crystal & symmetry & system & functional & remark & energy of substitution [eV] \\
\hline
Y8Sb3Te4 & C2/m & Nb substituting for Sb (site 1 of 2), 1 in 6 & PET-OMAD-S (machine-learned potential) & - & 4.80 \\
Ga6Al2N5P3 & Cm & Sn-for-P substitution (site 3 of 3), 1/6 substitution & PET-MAD-S 1.6 (machine-learned potential) & - & 3.82 \\
Al4Hf2ZrC6 & R-3m & Zn-for-Al substitution (site 1 of 2), 1/16 substitution & DFT-r2SCAN & - & 2.16 \\
RhIn5 & Pmma & Pb-for-In substitution (site 2 of 4), 1/20 substitution & PET-OMat-S (machine-learned potential) & - & 0.14 \\
Pd20Te7 & R-3 & Br-for-Te substitution (12-fold site), 1/14 substitution & SCAN+rVV10 & doubtful: it includes the strain energy of another functional's geometry & 1.73 \\
half-Heusler VRuSb & - & Os-for-Ru substitution, 1/8 substitution & DFT-r2SCAN & - & 0.41 \\
VCo2Si3 & R3m & Ni substituting for Co (next to 7 Si and 1 V), 1 in 8 & DFT-r2SCAN & - & -0.33 \\
BaSrPd2P2 & P-3m1 & Se-for-P substitution, 1/8 substitution & DFT-HSE06 & doubtful & -1.06 \\